When NiF3 in Fd-3m is calculated with r²SCAN, the chroma C* is 17, the lightness L* is 37, the redness a* is 16, the yellowness b* is -6, the share of sunlight that a flat surface absorbs is 77 % and the transmittance of daylight through a film 200 nm thick is 8 %.
We ran r²SCANh on Cs7Li4TlTa4O16 in P1 (remark: without LO-TO splitting) and found that its highest zone-center phonon frequency is 889 cm-1.
When K2Mn4FeAlO12 in C2/m is calculated with r²SCAN+U, the density is 3.45 g/cm³ and the energy above competing phases is 5 meV/atom.
When Sn5Sb6 in R-3m is calculated with r²SCAN, the shear modulus is 17 GPa and the Young's modulus is 46 GPa.
When CdZnSb2 in P212121 (temperature: 600, bands: hse06, carriers: electrons, doping: 19) is calculated with AMSET without the carriers' screening of phonons (r²SCAN's bands fitted to HSE06's, with spin-orbit coupling), the rate at which polar phonons scatter electrons in the pure crystal at 600 K is 29.8 per ps and the Seebeck coefficient with 10¹⁹ electrons per cm³ at 600 K by AMSET is -325 μV/K.
When BaIn2Se2 in R-3m (carriers: both) is calculated with HSE06 with spin-orbit coupling where it matters, over all directions, the mean electron effective mass is 0.44 m_e.
When CuNOF4 in I4cm is calculated with r²SCAN+rVV10, the density is 3.12 g/cm³, the energy above competing phases is 39 meV/atom and the cohesive energy is 3.34 eV/atom.
We ran AMSET without the carriers' screening of phonons (r²SCAN's bands fitted to HSE06's, with spin-orbit coupling) on CaSnN2 in Fd-3m (temperature: 600, bands: hse06, carriers: holes, doping: 19) and found that its Seebeck coefficient with 10¹⁹ holes per cm³ at 600 K by AMSET is 556 μV/K, its peak power factor with holes at 600 K by AMSET is 22.0 μW/(cm K²), its peak power factor with holes at 600 K by AMSET along the best axis is 22.0 μW/(cm K²), its ratio of the best axis's peak power factor with holes at 600 K by AMSET to the worst axis's at that doping is 1.0 and its peak figure of merit with holes at 600 K for an assumed lattice is 1.00.
When Sr2MgSbO6 in Fm-3m is calculated with r²SCAN (remark: the magnetic order is undecided), the largest atomic moment is 0.16 μB, the magnetisation is 0.09 T, the size of the spin polarisation at Fermi level is 91 % and the lead of parallel spins over the best other order is 4 meV per magnetic atom.
We ran r²SCAN on AgPd2Al5O10H2 in R-3m and found that its shear modulus is 82 GPa and its Young's modulus is 216 GPa.
We ran r²SCAN+DMFT at 600 K, paramagnetic, with an assumed rate for phonons on VO2 in I4/m (double counting: following, bands: r2scan, kelvin: 600) and found that its resistivity at 600 K by DMFT is 457 μΩ cm.
When Sr3PbS4 in Pm-3m is calculated with r²SCAN+rVV10, the shear modulus is 34 GPa and the Young's modulus is 84 GPa.
When Ti2MoC2N(10-12) in P63/mmc is calculated with r²SCAN, the work function is 4.25 eV.
When Ti6Ru6AsP5 in Imm2 is calculated with r²SCAN, the net magnetic moment is 0.00 μB/atom.
We ran r²SCAN+rVV10 on Zn4Al13O22(NO2)2F in P-1 and found that its bulk modulus is 164 GPa.
When ordered SiTe0.5S0.5 in P21 is calculated with HSE, the computed band gap is 1.00 eV.
When Sr6TeO6F6 in R-3 is calculated with r²SCAN, the formation energy is -3.31 eV/atom.
We ran r²SCAN on Rh3Cu2Al5 in R-3m and found that its formation energy is -0.77 eV/atom.
We ran r²SCAN on KLuO2(10-14) in R-3m and found that its ionization energy is 3.84 eV.
We ran r²SCAN on Sr3V2MoO9 in P4/mmm and found that its width of the clear window above the lowest plasmon is 1.06 eV, its width of the hyperbolic range of photon energy is 0.66 eV, its chroma C* is 24, its lightness L* is 44, its redness a* is 21 and its yellowness b* is 10.
When Na4Pd2TeSe2S in Cm is calculated with vdW-DF3-opt2, the computed band gap is 0.65 eV.
We ran r²SCAN on Ta3GaC(130) in Cmcm and found that its surface energy is 2.19 J/m2.
When cesium manganate (Cs2MnO4) in Pnma (element: Mn) is calculated with PBEsol+U+V, the mean U by linear response is 6.88 eV, the mean V to the ligands by linear response is 1.98 eV and the d share of the valence-band top by PBEsol+U+V is 23 %.
When Sr3HgHf2Zr2O12 in R-3 is calculated with r²SCAN, the shear modulus is 85 GPa and the Young's modulus is 219 GPa.